First-principles data

Calculations on the etch step (*Si)SiBr3 + HBr(g) → *SiH + SiBr4(g) (HBr breaking the last Si-Si back bond) on Si(111) with a monolayer of H (one on each outermost Si atom) (1.15 nm² surface cell) with HSE06-D3(BJ)//r²SCAN+rVV10 (remark: not checked against measurements) yield a reactant adsorption energy (negative if bound) of -0.28 eV and a reaction energy from separated reactants to separated products of -0.04 eV.
Calculations on the etch step (*NH)SiF(CH3)2 + HCl(g) → *NH2 + SiClF(CH3)2(g) (HCl breaking the last Si-N back bond) on hydroxylated (101) face of α-cristobalite (SiO₂) bearing 4.9 Q³ silanols per nm² (1.63 nm² surface cell) with r²SCAN+rVV10 (remark: not checked against measurements; a proton is already shared or passed in the adsorbed state) yield a reactant adsorption energy (negative if bound) of -0.64 eV.
With RPBE//r²SCAN+rVV10, we obtain for the etch step (*Ge)Ge(OH)3 + H2O(g) → *GeH + Ge(OH)4(g) (H2O breaking the last Ge-Ge back bond; once the site has reacted with 2 H2O) on Ge(100)-2×1 with the dangling bond of every dimer atom saturated by one H (1.28 nm² surface cell) (remark: not checked against measurements) a reactant adsorption energy (negative if bound) of -0.17 eV.